Computed values

## pristine Cu(111) against a methylated amorphous SiO2 model of SiOCH bearing 2.8 Si-CH3 and 1.4 OH groups per nm², initial uptake of RuO4 after the inhibitor aniline (100 Pa; a layer with a one-molecule gap in each cell wherever it stays), precursor at 10 Pa
transition-state theory on optB88-vdW//r2SCAN+rVV10 (no better than guessing on published processes) results
remark: r2SCAN+rVV10 missed its lab check on sticking probabilities; first steps on ideal surfaces, not a film's selectivity; one patch of a glass that a learned potential made; the slab may have a lower form; this approach missed its lab check on selectivity; uptake on Cu(111) is rough; uptake on SiOCH is rough
log10 of the ratio of the uptake rate on Cu(111) to that on SiOCH at 150 °C: 12.0
log10 of the ratio of the uptake rate on Cu(111) to that on SiOCH at 250 °C: 10.5
log10 of the ratio of the uptake rate on Cu(111) to that on SiOCH at 350 °C: 9.5